First-principles data

## tetragonal Ac1 Ba4 In2 O10 Sn1 in P4/mmm
GGA-PBEsol results
formation energy: -2.37 eV/atom

## tetragonal Mo1 Si2 Ti1 Zr2 in P-4m2
r²SCAN results
magnetic moment: 0.00 μB/atom